DFT results

## amorphous InGaZnO4, In atom (bonded to 4 O and 1 H; to 5 O without the defect; 2.00 Å from the defect) at an O vacancy holding one H (charge +1; as H on metal; the missing O was bonded to 2 In and 1 Ga; nearest metals Ga at 1.9 Å, In at 2.1 Å, In at 2.7 Å, In at 3.5 Å and In at 3.6 Å)
r2SCAN results
remark: not checked against measurements; a learned potential made the glass; without the cell's charged background, about 0.2 eV higher per unit of positive charge; with the core hole its sign may differ
initial-state indium 1s core-electron binding energy minus its mean value in the film without defects: 0.31 eV
initial-state In 1s core-level shift (CLS) from the same atom's binding energy in the pristine structure: 0.54 eV

## amorphous In2O3, In atom (bonded to 5 O; 3.93 Å from the defect) at an O vacancy (charge 0; the missing O was bonded to 4 In; nearest metals In at 1.6 Å, In at 1.8 Å, In at 2.2 Å, In at 2.5 Å and In at 3.6 Å)
r2SCAN results
remark: not checked against measurements; a learned potential made the glass; with the core hole its sign may differ
initial-state indium 1s core-electron binding energy minus its mean value in the film without defects: 0.23 eV
initial-state In 1s core-level shift (CLS) from the same atom's binding energy in the pristine structure: 0.08 eV

## amorphous In-Ga-Zn oxide (In:Ga:Zn = 5:1:6), In atom (with a share of the trapped electrons; neighbours O at 2.10, 2.23, 2.31 and 2.47 Å; nearest metal Zn at 2.65 Å; 2.6 Å from the defect) at interstitial H (charge -1; as a hydroxyl; nearest metals Zn at 2.5 Å, In at 2.6 Å, In at 2.6 Å, Ga at 2.7 Å and Zn at 2.9 Å)
r2SCAN results
remark: not checked against measurements; a learned potential made the glass; it may ionize in a larger cell; metals trap two of the electrons, and in HSE06 such forms are almost never as stable as charge +1; without the cell's charged background, about 0.2 eV higher per unit of positive charge; with the core hole its sign may differ
initial-state indium 1s core-electron binding energy minus its mean value in the film without defects: 0.05 eV
initial-state In 1s core-level shift (CLS) from the same atom's binding energy in the pristine structure: -0.04 eV

## amorphous mixed oxide of indium, gallium and zinc in the atomic proportions 2:1:1, In atom (bonded to 6 O; to 5 O without the defect; 2.62 Å from the defect) at interstitial H (charge -1; as a hydroxyl; nearest metals In at 2.4 Å, In at 2.6 Å, Zn at 2.6 Å, In at 2.6 Å and In at 3.3 Å)
r2SCAN results
remark: not checked against measurements; a learned potential made the glass; it may ionize in a larger cell; metals trap two of the electrons, and in HSE06 such forms are almost never as stable as charge +1; without the cell's charged background, about 0.2 eV higher per unit of positive charge; with the core hole its sign may differ
initial-state indium 1s core-electron binding energy minus its mean value in the film without defects: -0.08 eV
initial-state In 1s core-level shift (CLS) from the same atom's binding energy in the pristine structure: 0.03 eV

## amorphous mixed oxide of indium, gallium and zinc in the atomic proportions 4:1:1, In atom (bonded to 4 O; to 5 O without the defect; 2.16 Å from the defect) at an O vacancy (charge +2; the missing O was bonded to 4 In; nearest metals In at 2.2 Å, In at 2.2 Å, In at 2.7 Å, In at 3.4 Å and In at 3.7 Å)
r2SCAN results
remark: not checked against measurements; a learned potential made the glass; includes a lasting rearrangement of the glass; without the cell's charged background, about 0.2 eV higher per unit of positive charge; with the core hole its sign may differ
initial-state indium 1s core-electron binding energy minus its mean value in the film without defects: 0.29 eV
initial-state In 1s core-level shift (CLS) from the same atom's binding energy in the pristine structure: 0.23 eV

## amorphous In-Zn oxide (In:Zn = 1:3), In atom (with a share of the trapped electrons; neighbours O at 2.05, 2.12, 2.14 and 2.41 Å; nearest metal Zn at 2.90 Å; 1.98 Å from the defect) at an O vacancy (charge 0; the missing O was bonded to 1 In and 3 Zn; nearest metals Zn at 1.7 Å, Zn at 1.8 Å, In at 2.0 Å, Zn at 2.4 Å and In at 3.3 Å)
r2SCAN results
remark: not checked against measurements; a learned potential made the glass; with the core hole its sign may differ
initial-state indium 1s core-electron binding energy minus its mean value in the film without defects: 0.39 eV
initial-state In 1s core-level shift (CLS) from the same atom's binding energy in the pristine structure: 0.40 eV

## amorphous mixed oxide of indium, gallium and zinc in the atomic proportions 2:2:1, In atom (bonded to 5 O; 3.75 Å from the defect) at interstitial H (charge -1; as H on metal; nearest metals In at 1.8 Å, Ga at 2.7 Å, In at 2.9 Å, Ga at 3.3 Å and Ga at 3.7 Å)
r2SCAN results
remark: not checked against measurements; a learned potential made the glass; usually not the lowest form at this charge; includes a lasting rearrangement of the glass; without the cell's charged background, about 0.2 eV higher per unit of positive charge; with the core hole its sign may differ
initial-state indium 1s core-electron binding energy minus its mean value in the film without defects: 0.08 eV
initial-state In 1s core-level shift (CLS) from the same atom's binding energy in the pristine structure: 0.14 eV

## non-crystalline In-Zn oxide of metal composition In:Zn = 2:1, In atom (bonded to 6 O; 3.07 Å from the defect) at interstitial H (charge -1; as a hydroxyl; nearest metals Zn at 2.2 Å, In at 2.6 Å, Zn at 2.9 Å, In at 3.1 Å and In at 3.1 Å)
r2SCAN results
remark: not checked against measurements; a learned potential made the glass; the structure isn't a minimum in HSE06; it may ionize in a larger cell; metals trap two of the electrons, and in HSE06 such forms are almost never as stable as charge +1; includes a lasting rearrangement of the glass; without the cell's charged background, about 0.2 eV higher per unit of positive charge; with the core hole its sign may differ
initial-state indium 1s core-electron binding energy minus its mean value in the film without defects: 0.18 eV
initial-state In 1s core-level shift (CLS) from the same atom's binding energy in the pristine structure: 0.12 eV

## amorphous In-Ga-Zn oxide (In:Ga:Zn = 1:3:2), In atom (bonded to 6 O; 2.85 Å from the defect) at interstitial H (charge -1; as a hydroxyl; nearest metals Zn at 2.5 Å, In at 2.7 Å, Ga at 2.8 Å, In at 2.8 Å and In at 3.0 Å)
r2SCAN results
remark: not checked against measurements; a learned potential made the glass; metals trap two of the electrons, and in HSE06 such forms are almost never as stable as charge +1; includes a lasting rearrangement of the glass; without the cell's charged background, about 0.2 eV higher per unit of positive charge; with the core hole its sign may differ
initial-state indium 1s core-electron binding energy minus its mean value in the film without defects: 0.13 eV
initial-state In 1s core-level shift (CLS) from the same atom's binding energy in the pristine structure: 0.19 eV

## amorphous In-Ga-Zn oxide (In:Ga:Zn = 4:2:3), In atom (bonded to 6 O; 2.98 Å from the defect) at interstitial H (charge -1; as a hydroxyl; nearest metals Ga at 2.4 Å, Zn at 2.5 Å, Ga at 2.8 Å, Ga at 2.9 Å and In at 3.0 Å)
r2SCAN results
remark: not checked against measurements; a learned potential made the glass; it may ionize in a larger cell; metals trap two of the electrons, and in HSE06 such forms are almost never as stable as charge +1; includes a lasting rearrangement of the glass; without the cell's charged background, about 0.2 eV higher per unit of positive charge; with the core hole its sign may differ
initial-state indium 1s core-electron binding energy minus its mean value in the film without defects: 0.25 eV
initial-state In 1s core-level shift (CLS) from the same atom's binding energy in the pristine structure: 0.45 eV

## amorphous mixed oxide of indium, gallium and zinc in the atomic proportions 3:1:1, In atom (bonded to 5 O; to 6 O without the defect; 2.42 Å from the defect) at an O vacancy (charge 0; the missing O was bonded to 2 In and 2 Zn; nearest metals In at 1.8 Å, Zn at 2.0 Å, Zn at 2.1 Å, In at 2.4 Å and Zn at 3.2 Å)
r2SCAN results
remark: not checked against measurements; a learned potential made the glass; with the core hole its sign may differ
initial-state indium 1s core-electron binding energy minus its mean value in the film without defects: 0.40 eV
initial-state In 1s core-level shift (CLS) from the same atom's binding energy in the pristine structure: 0.40 eV

## amorphous In-Ga-Zn oxide (In:Ga:Zn = 1:2:1), In atom (bonded to 5 O; 2.87 Å from the defect) at an O vacancy holding one H (charge +1; as H on metal; the missing O was bonded to 1 In and 2 Ga; nearest metals Ga at 1.9 Å, In at 2.0 Å, Ga at 2.9 Å, In at 3.1 Å and Zn at 3.3 Å)
r2SCAN results
remark: not checked against measurements; a learned potential made the glass; includes a lasting rearrangement of the glass; without the cell's charged background, about 0.2 eV higher per unit of positive charge; with the core hole its sign may differ
initial-state indium 1s core-electron binding energy minus its mean value in the film without defects: 0.59 eV
initial-state In 1s core-level shift (CLS) from the same atom's binding energy in the pristine structure: 0.06 eV